Computed values

We ran r²SCAN + SOC on Ag3AsS4 (Pmn21) (remark: The undoped crystal's own electrons and holes change the coefficient by 10 μV/K or more up to 10¹⁹ per cm³ at 900 K, and the second set's often at heavier doping and lower temperature too. Those values hang on the gap, and on giving electrons and holes the same relaxation time. r2SCAN usually makes a gap too narrow. HSE06 gives these bands a gap of 1.56 eV) and found that its undoped Seebeck coefficient with scattering by density of states (600 K) is -676 μV/K and its undoped Seebeck coefficient with scattering by density of states (900 K) is -435 μV/K.

We ran r²SCAN + SOC on Ag3NSeO3 (R3c) (remark: The undoped crystal's own electrons and holes change the coefficient by 10 μV/K or more up to 10¹⁹ per cm³ at 900 K, and the second set's often at heavier doping and lower temperature too. Those values, of which some even have their sign reversed, hang on the gap, and on giving electrons and holes the same relaxation time. r2SCAN usually makes a gap too narrow. HSE06 gives these bands a gap of 1.84 eV) and found that its undoped Seebeck coefficient with scattering by density of states (600 K) is -757 μV/K and its undoped Seebeck coefficient with scattering by density of states (900 K) is -503 μV/K.

When LuPdAs (P-62m) is calculated with HSE06 + SOC, the undoped Seebeck coefficient with scattering by density of states (300 K) is 1 μV/K, the undoped Seebeck coefficient with scattering by density of states (600 K) is 3 μV/K and the undoped Seebeck coefficient with scattering by density of states (900 K) is 19 μV/K.

We ran HSE06 + SOC on InSbS (Cm) and found that its undoped Seebeck coefficient with scattering by density of states (600 K) is -896 μV/K and its undoped Seebeck coefficient with scattering by density of states (900 K) is -566 μV/K.